nickel monosilicide (NiSi) (space group Pnma), O bound to the Ni vacancy by DFT-r2SCAN (remark: not checked against measurements) -> log₁₀ c_v for 50% O trapping at 100 °C (c_v in vacancies per host atom) -29.4, log₁₀ c_v for 50% O trapping at 400 °C (c_v in vacancies per host atom) -16.3, log₁₀ c_v for 50% O trapping at 800 °C (c_v in vacancies per host atom) -10.2
Nb4N3 (space group I4/mmm), O trapped at a vacancy of N, the lowest of the inequivalent N sites by RPBE on rescaled r2SCAN geometries (remark: not checked against measurements; the lowest interstitial has a host atom off its site, which may take a high barrier to reach; in the undisturbed crystal it would dissolve less, bind to vacancies more strongly and perhaps move faster) -> log₁₀ c_v for 50% O trapping at 100 °C (c_v in vacancies per host atom) -14.2, log₁₀ c_v for 50% O trapping at 400 °C (c_v in vacancies per host atom) -7.8, log₁₀ c_v for 50% O trapping at 800 °C (c_v in vacancies per host atom) -4.8
molybdenum disilicide (MoSi2) (space group I4/mmm), O bound to the Mo vacancy by RPBE on rescaled r2SCAN geometries (remark: not checked against measurements) -> log₁₀ c_v for 50% O trapping at 100 °C (c_v in vacancies per host atom) -42.9, log₁₀ c_v for 50% O trapping at 400 °C (c_v in vacancies per host atom) -24.2, log₁₀ c_v for 50% O trapping at 800 °C (c_v in vacancies per host atom) -15.6